crystal  symmetry  method  remark  maximum long-time d-shell magnetic moment in the paramagnetic phase [Bohr magnetons]  largest instantaneous d-shell moment m$_{inst}$ [Bohr magnetons]
CuTa2O6  P-1  PBEsol+DMFT  not the ground state  0.864  0.948